DFT results

Crystal, Symmetry, System, Functional, Superconducting critical temperature T_c at a hole concentration of 0.05 per atom in r2SCAN [K], Anisotropic T_c at a doping of 0.05 holes per atom (r2SCAN) [K], e-ph coupling parameter for 0.05 doped holes per atom using the r²SCAN functional, r2SCAN ω_ln for hole doping of 0.05 per atom [meV], experiment
ThRu4Sb2As10, "C2/m, monoclinic", "carriers: holes, per-atom: 0.05", DFT-r2SCAN, 1.7, 1.8, 0.49, 15.7, -
LiIn2AsSe2, "I-4m2, tetragonal", "carriers: holes, per-atom: 0.05", DFT-r2SCAN, 0.3, 0.3, 0.40, 8.9, -
MgAs2Te4, "R-3m, rhombohedral", "carriers: holes, per-atom: 0.05", DFT-r2SCAN, 0.0, 0.0, 0.28, 8.7, -
Mo2Te3Se, Pm, "carriers: holes, per-atom: 0.05", DFT-r2SCAN, 3.4, 4.3, 0.69, 10.2, -
indium(III) antimonide, "Pbam, orthorhombic", "carriers: holes, per-atom: 0.05", DFT-r2SCAN, 0.0, 0.0, 0.22, 7.7, "InSb (like A5): superconducting temperature = 4.8 K (metastable, quenched from 170 kbar into liquid nitrogen)"
PbAs2Te4, "C2/c, monoclinic", "carriers: holes, per-atom: 0.05", DFT-r2SCAN, 3.6, 4.0, 0.78, 7.6, -
ZnAs2, Pna21, "carriers: holes, per-atom: 0.05", DFT-r2SCAN, 6.7, 7.4, 0.78, 13.7, -
Ba4AgHgSnSb, "R3m, rhombohedral", "carriers: holes, per-atom: 0.05", DFT-r2SCAN, 0.0, 0.0, 0.33, 6.4, -
CdGe2As2Cl2, "P-3m1, trigonal", "carriers: holes, per-atom: 0.05", DFT-r2SCAN, 0.6, 0.6, 0.42, 11.1, -
InAl2Sb3, "P3m1, trigonal", "carriers: holes, per-atom: 0.05", DFT-r2SCAN, 0.0, 0.0, 0.23, 11.0, -